compound; space group; system; functional; remark; result
AuAl2; Fm-3m; O at a vacancy of Au near Au on Al's site; r2SCAN; -; "defect relaxation volume (192-site supercell) -4.5 Å³; minimum interatomic distance between the defect atom and Al 1.81 Å; Bader charge of the O defect atom -1.82 e"
cubic In2O3; -; C-Ga pair (CO–GaIn), global-minimum configuration found for each charge state; DD-r2SCAN; not checked against measurements; "defect relaxation volume in charge state +4 at EF = E_VBM 16.3 Å³; Ω_rel for q = +4 with EF at the conduction-band minimum 39.1 Å³; lower bound over defect orientations of the formation energy change per unit tensile biaxial strain in the (001) plane, charge +4, Fermi level at VBM -256 meV/%; biaxial strain coefficient of the defect formation energy ((001) plane, tensile positive), highest value over all orientations, charge state +4, Fermi energy at the valence-band edge -62 meV/%; strain sensitivity of the defect formation energy under [110] uniaxial tensile stress, signed minimum over orientations (q = +4, Fermi level at VBM) -119 meV/%; max. dE_f/dε over orientations (uniaxial stress ∥ [110], tensile ε > 0, q = +4, EF = E_VBM) 13 meV/%"
rhombohedral perovskite AlLaO3; -; Ca replacing La (CaLa), global-minimum configuration found for each charge state; DD-r2SCAN; "rough, as the host's stress is far from linear; not checked against measurements"; V_rel (q = 0) -1.6 Å³
monoclinic HfO2; -; La-H pair (La_Hf–H_i), global-minimum configuration found for each charge state; HSE06; not checked against measurements; "defect relaxation volume in charge state -2 at EF = E_VBM 15.0 Å³; Ω_rel for q = -2 with EF at the conduction-band minimum 14.9 Å³; strain derivative of the defect formation energy, dE_f/dε, for biaxial tension in the (001) plane, q = -2, EF at the VBM -277 meV/%; first derivative of the defect formation energy with respect to tensile strain, [100] uniaxial stress, q = -2, Fermi level pinned at the top of the valence band -125 meV/%"
cubic O3Y2; No. 206; Ge-H pair (Ge_Y–H_i), global-minimum configuration found for each charge state; HSE06; not checked against measurements; "V_rel (q = 0) 7.6 Å³; minimum dE_f/dε over defect orientations for biaxial tensile strain in the (001) plane, charge state 0 -100 meV/%; largest (most positive or least negative) strain derivative of the formation energy among defect orientations, (001) biaxial tension, q = 0 -23 meV/%; strain derivative of the defect formation energy for uniaxial stress along [110] (tensile strain positive), charge state 0, minimum over defect orientations -45 meV/%; dE_f/dε for uniaxial stress ∥ [110] (ε > 0 in tension, q = 0, max. over orientations) 7 meV/%"
α-quartz GeO2; -; C-vacancy pair (CO–VO), lowest-energy state along the hop path; HSE06; "a rival form or path lies close; not checked against measurements"; "defect relaxation volume in charge state -2 at EF = E_VBM -13.0 Å³; Ω_rel for q = -2 with EF at the conduction-band minimum -31.0 Å³"
NTa; No. 187; P hopping between interstitial positions, P on the N site with that atom kicked out in the ground state, at the highest saddle point for 3D diffusion, where P has 2 N and 3 Ta neighbors; r2SCAN; rough, from a coarse k-mesh; relaxation volume 23.4 Å³
alpha-GaN; -; Sn-H pair (Sn_Ga–H_i), global-minimum configuration found for each charge state; r2SCAN; "the pair may not be bound; not checked against measurements"; "defect relaxation volume in charge state +2 at EF = E_VBM 12.0 Å³; Ω_rel for q = +2 with EF at the conduction-band minimum 23.4 Å³; strain derivative of the defect formation energy, dE_f/dε, for biaxial tension in the (001) plane, q = +2, EF at the VBM -273 meV/%; strain sensitivity of the defect formation energy under [100] uniaxial tensile stress, signed minimum over orientations (q = +2, Fermi level at VBM) -123 meV/%; max. dE_f/dε over orientations (uniaxial stress ∥ [100], tensile ε > 0, q = +2, EF = E_VBM) -72 meV/%"